crystal & space group & case & method & result \\
\hline
tetragonal BaNiS2 (100) & P4/nmm, tetragonal & 6.6 Å thick layer & DFT (PBEsol) & DOS within ~0.2 eV of EF 0.755 states/eV per atom \\
rocksalt scandium mononitride & - & - & DFT (PBE) & DOS within ~0.2 eV of EF 0.022 states/eV per atom \\
Cu (copper) & - & - & DFT (PBE) & DOS within ~0.2 eV of EF 0.295 states/eV per atom; Fermi velocity averaged over the Fermi surface 11.04 10⁵ m/s \\
tetragonal FeCo2Ni3 (110) & P4mm, tetragonal & 5.2 Å thick layer & DFT (PBEsol) & DOS within ~0.2 eV of EF 1.407 states/eV per atom; spin polarization near the Fermi level -73.22 %; largest on-site spin moment 2.900 Bohr magnetons \\